With MACE-MPA-0+D3(BJ) (machine-learned potential), we obtain for rhombohedral HfTiFe$_{3}$As$_{2}$ (#160) (superlattice, 1/1 stacking) a Voigt–Reuss–Hill shear modulus of 84.48 GPa, a polycrystalline Young's modulus (Hill) of 225.6 GPa, an elastic stiffness constant C$_{11}$ of 366.6 GPa, an elastic stiffness constant C$_{12}$ of 192.1 GPa, an elastic stiffness constant C$_{13}$ of 169.2 GPa and an elastic stiffness constant C$_{33}$ of 284.3 GPa.
Calculations on rhombohedral CaPdAlGe (#160) with PET-OMat-S (machine-learned potential) yield a mean atomic volume of 21 Å3/atom.
With PBEsol+DMFT, we obtain for ZrMnCoPb (F-43m) (remark: not the ground state; doubtful: the cells may be in different spin or electronic states, so their differences needn't come from the stated change) a calculated energy gap of 0.0 eV.
With DFT (r2SCAN), we obtain for Ru2Ge (Pnma) an average DOS within approximately ±0.4 eV of the Fermi level of 0.824 states/eV per atom.
With hybrid DFT (HSE06), we obtain for orthorhombic MgAlGaSe$_{4}$ (#16) (superlattice, 1/1 stacking) a mean Ga–neighbor distance (4 nearest neighbors) of 2.433 Å.
Calculations on tetragonal TaNbWAl (#99) (superlattice, 1/1 stacking) with DFT-PBEsol yield a mean atomic volume of 17 Å3/atom.
Calculations on tetragonal MgMnSe$_{2}$ (#129) (superlattice, 2/2 stacking) with DFT-PBEsol (remark: not the ground state) yield a total magnetic moment per atom of 1.2 μB per atom.
With hybrid DFT (HSE06), we obtain for Ta2Te2Se3S3 (C2) (2 + 2 superlattice) an average DOS within approximately ±0.4 eV of the Fermi level of 0.210 states/eV per atom.
Calculations on orthorhombic BeMg$_{2}$SSe$_{2}$ (#44) with evGW0@PBEsol yield a calculated energy gap of 4.3 eV.
Calculations on L21 NbCo$_{2}$Al with SCAN yield a mean atomic volume of 13 Å3/atom.
Calculations on orthorhombic V$_{2}$Ni$_{3}$Pd$_{3}$ (#59) (superlattice, 2/2 stacking) with DFT (r2SCAN) yield a mean Pd–neighbor distance (12 nearest neighbors) of 2.681 Å.
Calculations on TlRbLi2Te2 (P4mm) with DFT-PBEsol yield a mean atomic volume of 30 Å3/atom.
Calculations on LaDyCo4B2C2 (Amm2) (1 + 1 superlattice) with SevenNet-l3i5 (machine-learned potential) (remark: not the ground state) yield a mean atomic volume of 12 Å3/atom.
Calculations on rhombohedral ZnCdC$_{2}$N$_{4}$ (#166) (superlattice, 1/1 stacking) with r2SCAN+D3(BJ) yield a mean atomic volume of 12 Å3/atom.
Calculations on Sc4Os3Ru3Co2 (R-3m) (2 + 2 superlattice) with DFT (r2SCAN) yield a total magnetic moment per atom of 0.2 μB per atom.
With hybrid DFT (HSE06), we obtain for monoclinic TiIrRh (#13) (superlattice, 2/2 stacking) an enthalpy of formation of -0.9 eV per atom.